Simulation summary

compound  space group  system  theory  remark  result
4H-SiC  P63mc  Sc on Si's site next to vanadium (V, which isn't a vacancy) on Si's site, on the quasi-cubic site of Si and the quasi-cubic site of Si, net spin 0 μB at charge 0 and 1 μB at charge -1, in a metastable form at charge 0  DD-r²SCAN  such values missed their lab check  vertical optical emission energy, conduction band to defect, charge 0 before capture 1.43 eV; vertical photoionisation energy for electron release from charge state -1 2.15 eV; vertical PL energy, valence band hole captured by the defect at q = -1 1.35 eV; E_abs for hole photoemission to the valence band from q = 0 (vertical) 2.07 eV
baddeleyite-type hafnium oxide  -  N interstitial neighboring a Ti atom occupying a Hf lattice site, overall spin moment 0 μB when the defect charge is -1, 1 μB when it is -2, metastable arrangement when it is -2  HISS  one charge is never the lowest (negative U); the host also self-traps holes; such values missed their lab check  vertical PL energy, valence band hole captured by the defect at q = -2 3.24 eV; E_abs for hole photoemission to the valence band from q = -1 (vertical) 5.58 eV
C  Fd-3m  Cr on C's site, net spin 2 μB at charge 0 and 1 μB at charge -1  HSE06  such energies were too low in their lab check  vertical optical emission energy, conduction band to defect, charge 0 before capture 1.17 eV; vertical photoionisation energy for electron release from charge state -1 1.22 eV; vertical PL energy, valence band hole captured by the defect at q = -1 4.07 eV; E_abs for hole photoemission to the valence band from q = 0 (vertical) 4.13 eV
β-gallium oxide  No. 12  Na atom occupying a Ga lattice site, Ga site in a shell of 6 O, mean radius 2.00 Å, charge states +1 and 0 with net moments of 1 μB and 0 μB respectively  DD-r²SCAN  the host also self-traps holes; such values missed their lab check  vertical PL energy, valence band hole captured by the defect at q = 0 0.43 eV; E_abs for hole photoemission to the valence band from q = +1 (vertical) 3.16 eV
ordered Hf0.5Zr0.5O2  No. 7  N atom occupying an O lattice site, 2Hf+1Zr-coordinated O site (mean 2.11 Å), net spin polarization 1 μB in the +2 charge state and 0 μB in the +1 charge state, +1 state taken in its metastable configuration  HISS  the host also self-traps holes; such values missed their lab check  vertical PL energy, valence band hole captured by the defect at q = +1 1.45 eV; E_abs for hole photoemission to the valence band from q = +2 (vertical) 4.10 eV
theta-alumina  -  vacancy on the O sublattice, O site in a shell of 3 Al, mean radius 1.83 Å, charge states +2 and +1 with net moments of 0 μB and 1 μB respectively  r2SCAN  one charge is never the lowest (negative U); such energies were too low in their lab check  vertical optical emission energy, conduction band to defect, charge +2 before capture 0.69 eV; vertical photoionisation energy for electron release from charge state +1 5.31 eV; vertical PL energy, valence band hole captured by the defect at q = +1 0.26 eV; E_abs for hole photoemission to the valence band from q = +2 (vertical) 4.88 eV